According to B1WC, ordered W$_{0.25}$Mo$_{0.75}$SSe$_{0.5}$Te$_{0.5}$ in P3m1 has a calculated widest gap near the Fermi level of 0.350 eV and a calculated gap between filled and empty levels of 0.350 eV.

At the r2SCAN meta-GGA level, the (010) Zr$_{2}$RhAu$_{6}$ surface in C2/m (5.8 Å film) shows a mean distance to the nearest neighbour of 2.709 Å, a distance between the film's outermost nuclei of 4.166 Å and a shortest distance between two atoms of 2.545 Å.

According to N12, Ca5Zn4Ga in P4/mmm (remark: doubtful: it includes the strain energy of another functional's geometry) has a formation energy of -0.2 eV/atom.

According to DFT (PBEsol), a (110)-oriented film of YScCu (about 12 Å thick (on the ordered crystal's own axes), with Ag for the outermost Cu) has a density of states within about 0.2 eV of the Fermi level of 1.394 states/eV per atom.